- Ti4AlCNO (Imm2, no. 44): HSEsol (remark: doubtful: it includes the strain energy of another functional's geometry) mixing energy relative to Ti4AlC2O and Ti4AlN2O in the P-6m2 structure -31.71 meV per atom
- Ti8Al2CN3O2 (Cm, no. 8): HSEsol (remark: doubtful: it includes the strain energy of another functional's geometry) mixing energy relative to Ti4AlC2O and Ti4AlN2O in the P-6m2 structure -15.40 meV per atom